Ga2 Pd6 Sc1 [C2/m], (010) surface plane, thickness t = 9.0 Å | rev-vdW-DF2 | work function: 4.57 eV
Co5 Cu1 [P-6m2], (11-20) surface plane, thickness t = 3.7 Å | r2SCAN meta-GGA | work function: 4.45 eV
Au2 Sn1 Sr1 Zn1 [I-4m2], (100) surface plane, thickness t = 6.6 Å | HISS | work function: 3.91 eV
Gd1 In1 Pt2, slab cut parallel to the (10-10) plane, ca. 8 Å thick, outermost gadolinium exchanged for dysprosium | GGA-PBEsol | work function: 3.88 eV
Au6 Cu5 In1 [P2/m], (001) surface plane, thickness t = 19.9 Å | r2SCAN meta-GGA | work function: 4.98 eV
Al2 Ca1 Zn2 [I4/mmm], (100) surface plane, thickness t = 4.1 Å | HISS | work function: 3.59 eV
Hf1 Si1 W1, slab cut parallel to the (100) plane, ca. 10 Å thick, outermost hafnium exchanged for titanium | r2SCAN meta-GGA | work function: 3.09 eV
platinum dinitride (PtN2), slab cut parallel to the (001) plane, ~12 Å thick | TM | work function: 4.89 eV
Sc2SbSe [Pnma], (001) surface, 13.4 Å film | r2SCAN+SOC | work function: 2.39 eV
SrMgAgSn2 [I-4m2], (100) surface, 11.5 Å film | r2SCAN+D3(BJ) | work function: 3.74 eV
YMn2B2 [I4/mmm], (100) surface, 6.9 Å film | GGA-PBEsol | work function: 3.89 eV
Ir4 Ni1 [R-3m], (10-11) surface plane, thickness t = 9.3 Å | r2SCAN meta-GGA | work function: 5.21 eV